Calculated properties

## MnFeGa (P3m1)
r2SCAN results
bulk modulus B_0: 139 GPa

## D023 HfAl3
rev-vdW-DF2 results
magnetic moment per atom: 0.00 μB/atom

## (100)-oriented MoGe2 surface (Pnma, No. 62)
r²SCAN+rVV10 results
WF: 4.92 eV

## Ruddlesden–Popper K2SrTa2O7
HSE06 results
ΔH_f: -2.83 eV per atom

## Mg4Rh7P6 (Im-3m, No. 229)
r²SCAN+rVV10 results
ΔH_f: -0.84 eV per atom

## Hf2ZrSiO8 (I-42m)
r2SCAN results
average volume per atom: 10.6 A^3/atom

## (130)-oriented CaBi2 surface (Cmcm, No. 63)
r²SCAN+rVV10 results
WF: 3.70 eV

## SnP2S6 (R3, No. 146)
perturbation theory (r²SCAN) results
AMSET input high-frequency relative permittivity: 6.2